formula & symmetry & system & method & result \\
\hline
MgZn3Se4 & P-43m & Cd on Mg's site, an ordered alloy & DFT (r2SCAN) & Bader charge on Cd for defect charge state q = 0 0.80 e \\
ordered Hf$_{0.5}$Zr$_{0.5}$O$_{2}$ & P2$_{1}$ & point defect Cd$_{Hf}$, an ordered alloy & DFT (r2SCAN) & Bader charge on Cd for defect charge state q = 0 1.35 e; Bader charge on Cd for defect charge state q = -1 1.42 e; Bader charge on Cd for defect charge state q = -2 1.37 e \\
Al4Sb3As & P-43m & Cd on Al's site, an ordered alloy & r2SCAN+rVV10 & Bader charge on Cd for defect charge state q = -1 0.36 e \\